an isolated pair of neutral Mo and Tc atoms, lowest electronic state found, relative to the separate atoms / scalar-relativistic PBE0 (remark: not checked against measurements) / two-body interaction energy at 0.3 Å separation: 10713.6 eV / two-body interaction energy at 0.35 Å separation: 7307.2 eV / two-body interaction energy at 0.4 Å separation: 5157.5 eV / two-body interaction energy at 0.45 Å separation: 3617.1 eV / two-body interaction energy at 0.5 Å separation: 2611.8 eV / two-body interaction energy at 0.6 Å separation: 1474.6 eV
Zn–Re pair (neutral atoms, isolated), most stable electronic state found, E = 0 for the dissociated atoms / scalar-relativistic ωB97M-V (remark: not checked against measurements; lacks spin-orbit coupling, which matters here) / two-body interaction energy at 1 Å separation: 164.1 eV / two-body interaction energy at 1.1 Å separation: 103.7 eV / two-body interaction energy at 1.2 Å separation: 66.65 eV / two-body interaction energy at 1.3 Å separation: 43.63 eV / two-body interaction energy at 1.4 Å separation: 29.04 eV / two-body interaction energy at 1.5 Å separation: 19.35 eV
Li–O pair (neutral atoms, isolated), most stable electronic state found, E = 0 for the dissociated atoms / scalar-relativistic MP2 (remark: not checked against measurements) / two-body interaction energy at 0.25 Å separation: 396.9 eV / two-body interaction energy at 0.3 Å separation: 259.6 eV / two-body interaction energy at 0.35 Å separation: 175.7 eV / two-body interaction energy at 0.4 Å separation: 122.8 eV / two-body interaction energy at 0.45 Å separation: 88.58 eV / two-body interaction energy at 0.5 Å separation: 66.03 eV
H–Al pair (neutral atoms, isolated), most stable electronic state found, E = 0 for the dissociated atoms / scalar-relativistic CCSD(T) (remark: not checked against measurements) / two-body interaction energy at 0.6 Å separation: 32.93 eV / two-body interaction energy at 0.7 Å separation: 20.63 eV / two-body interaction energy at 0.8 Å separation: 12.26 eV / two-body interaction energy at 0.9 Å separation: 6.613 eV / two-body interaction energy at 1 Å separation: 2.859 eV / two-body interaction energy at 1.1 Å separation: 0.398 eV
an isolated pair of neutral Al and Hg atoms, lowest electronic state found, relative to the separate atoms / scalar-relativistic CCSD(T) (remark: not checked against measurements) / two-body interaction energy at 1.2 Å separation: 55.37 eV / two-body interaction energy at 1.3 Å separation: 36.61 eV / two-body interaction energy at 1.4 Å separation: 24.45 eV / two-body interaction energy at 1.5 Å separation: 16.43 eV / two-body interaction energy at 1.6 Å separation: 11.04 eV / two-body interaction energy at 1.8 Å separation: 4.874 eV
O–Lu pair (neutral atoms, isolated), most stable electronic state found, E = 0 for the dissociated atoms / scalar-relativistic LDA (remark: not checked against measurements) / two-body interaction energy at 1.1 Å separation: 20.89 eV / two-body interaction energy at 1.2 Å separation: 8.956 eV / two-body interaction energy at 1.3 Å separation: 1.398 eV / two-body interaction energy at 1.4 Å separation: -3.376 eV / two-body interaction energy at 1.5 Å separation: -6.241 eV
an isolated pair of neutral Al and Si atoms, lowest electronic state found, relative to the separate atoms / scalar-relativistic r²SCAN (remark: not checked against measurements) / two-body interaction energy at 0.125 Å separation: 9378.6 eV / two-body interaction energy at 0.15 Å separation: 6912.4 eV / two-body interaction energy at 0.2 Å separation: 4067.7 eV / two-body interaction energy at 0.25 Å separation: 2559.1 eV / two-body interaction energy at 0.3 Å separation: 1704.1 eV / two-body interaction energy at 0.35 Å separation: 1196.5 eV
isolated Hf⁰–Hf⁰ atom pair, most stable electronic state found, E = 0 for the dissociated atoms / scalar-relativistic PBE0 (remark: not checked against measurements) / two-body interaction energy at 0.9 Å separation: 430.1 eV / two-body interaction energy at 1 Å separation: 254.9 eV
Si–Pd pair (neutral atoms, isolated), most stable electronic state found, E = 0 for the dissociated atoms / scalar-relativistic PBE0 (remark: not checked against measurements) / two-body interaction energy at 0.5 Å separation: 1201.5 eV / two-body interaction energy at 0.6 Å separation: 685.5 eV / two-body interaction energy at 0.7 Å separation: 416.7 eV / two-body interaction energy at 0.8 Å separation: 261.2 eV / two-body interaction energy at 0.9 Å separation: 161.8 eV / two-body interaction energy at 1 Å separation: 98.09 eV
an isolated pair of neutral Fe and Sr atoms, lowest electronic state found, relative to the separate atoms / scalar-relativistic Hartree-Fock (remark: not checked against measurements) / two-body interaction energy at 0.25 Å separation: 10134.5 eV / two-body interaction energy at 0.3 Å separation: 6727.1 eV / two-body interaction energy at 0.35 Å separation: 4459.1 eV / two-body interaction energy at 0.4 Å separation: 3074.5 eV / two-body interaction energy at 0.45 Å separation: 2209.9 eV / two-body interaction energy at 0.5 Å separation: 1624.1 eV
Li–Cr pair (neutral atoms, isolated), most stable electronic state found, E = 0 for the dissociated atoms / scalar-relativistic Hartree-Fock (remark: not checked against measurements) / two-body interaction energy at 0.07 Å separation: 9115.0 eV / two-body interaction energy at 0.1 Å separation: 5388.7 eV / two-body interaction energy at 0.125 Å separation: 3798.4 eV / two-body interaction energy at 0.15 Å separation: 2816.2 eV / two-body interaction energy at 0.2 Å separation: 1685.0 eV / two-body interaction energy at 0.25 Å separation: 1068.8 eV
an isolated pair of neutral Cl and Os atoms, lowest electronic state found, relative to the separate atoms / scalar-relativistic Hartree-Fock (remark: not checked against measurements; lacks spin-orbit coupling, which matters here) / two-body interaction energy at 1.6 Å separation: 7.602 eV / two-body interaction energy at 1.8 Å separation: 1.423 eV / two-body interaction energy at 2 Å separation: -1.293 eV